DFT results

tetragonal ZnGe4P2 in I4_1/amd
functional: r2SCAN+rVV10
net magnetic moment: 0.00 μB per atom